Calculated properties

Formula, Space group, Case, Functional, Remark, Result
C₈H₆N₂O₂Te₄, "P1̄, No. 2", -, r²SCAN-L, -, theoretical band gap 0.0 eV
YSc₄GaN₆, "P2/m, No. 10", uniaxial strain ∥ [100]: +3%, r2SCAN, -, longest distance from N to its first shell of neighbours 2.457 Å; mean transverse strain -0.535 %
Co₃Ir₂Si₅, "C2/m, No. 12", -, r2SCAN, -, volume 12 Å³/atom
Cu₂SiSe₃, "Cc, No. 9", -, PBEsol, doubtful: it relaxed to a cell whose proportions differ from the given one's by over 8%, volume 20 Å³/atom
B₂Al₅P₇, "R3m, No. 160", at a pressure of 2 GPa, HSE06, -, theoretical band gap 1.7 eV
NbZr₃Se₆Te₂, "P3m1, No. 156", -, LDA, doubtful: it includes the strain energy of another functional's geometry, energy of formation -1.0 eV/atom
NdHI₂, "R3m, No. 160", -, MACE-MPA-0+D3(BJ) (machine-learned potential), not the ground state, volume 28 Å³/atom
Ni3Cu3Ga2, Pmmm, -1.5% biaxial strain in the (010) plane, r2SCAN, -, lattice constant a 3.560 Å; lattice constant b 3.742 Å; lattice constant c 6.816 Å; density 9.256 g/cm³; mean distance to the nearest neighbour 2.455 Å; shortest distance from Cu to its first shell of neighbours 2.457 Å